Simulation summary

- amorphous InGaZnO4 of low density (5.24 g/cm³), O atom (bonded to 1 In and 2 Ga; 3.42 Å from the defect) at interstitial H (charge -1; as a hydroxyl; nearest metals Zn at 2.6 Å, In at 2.7 Å, In at 2.7 Å, Ga at 3.0 Å and Ga at 3.3 Å): r2SCAN (remark: not checked against measurements; a learned potential made the glass; metals trap two of the electrons, and in HSE06 such forms are almost never as stable as charge +1; includes a lasting rearrangement of the glass; without the cell's charged background, about 0.2 eV higher per unit of positive charge; with the core hole its sign may differ) ΔE$_{B}$(O 1s, initial state) with respect to the pristine-film O average -0.19 eV, initial-state O 1s core-level binding energy shift relative to the same atom in the defect-free structure -0.21 eV